When a surface Zr atom (bonded to 6 O and H; 0.9 Å below the adsorbate-free surface's top heavy atom) beside intact adsorbed SiH2Cl2 on bare m-ZrO₂(1̄11) surface (at a coverage of 0.75/nm²) is calculated with PBEsol ΔSCF on r2SCAN+rVV10 geometries (remark: its lab check passed, but had no case like this; at best metastable, as a reacted form is lower; less sure for a transition metal in a compound), the core-level Zr 3d5/2 binding-energy shift (relative to the substrate's own line) is -0.07 eV.